{"formula": "gas-phase dissociative electron attachment e⁻ + GaMe2Ph → GaMePh⁻ + CH3", "xc": "PBE0-D3(BJ)//ωB97X-D3(BJ)", "remark": "not checked against measurements", "thermochemical threshold E_th(0 K) [eV]": 2.01}